First-principles data

| formula | case | functional | remark | result |
|---|---|---|---|---|
| amorphous SiO$_2$ after drying, with 1.4 free OH/nm² and exposed, strained Si centers | C atom (in CH3; bonded to 3 H, and to Si of the surface) of reacted GaMe3 (split into C2H6Ga (on O) and CH3 (on Si)), adsorbed at an areal density of 0.69/nm² | r2SCAN ΔSCF on r2SCAN+rVV10 geometries | its lab check passed, but had no case like this; one small patch, and a learned potential made the glass; the surface is metastable, as it has a lower form; other products may be lower | core-level C 1s binding energy (from the vacuum level of the adsorbate-free surface, calibrated to one measured line) 290.27 eV |
| Ru(0001), with a full layer of H in fcc hollows | C atom (in C4HF6; bonded to 3 F and C) of reacted hexafluorobutadiene (turned into C4HF6 (with H from the slab, on Ru)), coverage 0.99 per nm² | RPBE ΔSCF on r2SCAN+rVV10 geometries | its lab check passed, but had no case like this; other products may be lower | core-level C 1s binding energy (from the Fermi level, calibrated to one measured line) 290.99 eV |
| hydroxylated monoclinic HfO$_2$($\bar{1}$11) surface (2.3 terminal OH/nm², 2.3 bridging OH/nm²) | C atom (in C6H15HfN2; bonded to 2 H, N and C) of the adsorbed product of the step O-Hf(NEtMe)3* → O-Hf(NEtMe)(NMeCHMe)* + HNEtMe (earlier: Hf(NEtMe)4 binds at O-H and loses NEtMe as HNEtMe), adsorbed at an areal density of 0.76/nm² | PBEsol ΔSCF on r2SCAN+rVV10 geometries | its lab check passed, but had no case like this; the product may have lower forms | core-level C 1s binding energy (from the vacuum level of the adsorbate-free surface, calibrated to one measured line) 290.71 eV |
| clean Mo(110) | C atom (bonded to F and 2 C, and to Mo of the surface) of intact adsorbed hexafluorobutadiene, adsorbed at an areal density of 0.89/nm² | r2SCAN ΔSCF on r2SCAN+rVV10 geometries | its lab check passed, but had no case like this; at best metastable, as a reacted form is lower | core-level C 1s binding energy (from the Fermi level, calibrated to one measured line) 285.98 eV |
| Si(100)-(2×1), with one Cl on each dimer atom | C atom (in C11H13Hf; bonded to 3 H and Hf) of reacted HfCp2Me2 (split into C11H13ClHf (with Cl from the slab, with no bond to the surface) and CH3 (on Si)), coverage 0.85 per nm² | PBEsol ΔSCF on r2SCAN+rVV10 geometries | its lab check passed, but had no case like this; other products may be lower | core-level C 1s binding energy (from the vacuum level of the adsorbate-free surface, calibrated to one measured line) 288.18 eV |